r2SCAN meta-GGA gives CoPdP [P4/nmm, no. 129] a Re ε_r at 633 nm wavelength of 4.3 and an ε_2 at 633 nm of 14. r2SCAN meta-GGA gives PrNi2In [Pmma] a Re ε_r at 633 nm wavelength of -1.9 and an ε_2 at 633 nm of 18. r2SCAN meta-GGA predicts that Sr2Au4AlGe3 [P-4m2, no. 115] has a Re ε_r at 633 nm wavelength of -3.5 and an ε_2 at 633 nm of 13. r2SCAN meta-GGA predicts that AmPt [Cmcm, no. 63] has a Re ε_r at 633 nm wavelength of 4.0 and an ε_2 at 633 nm of 17.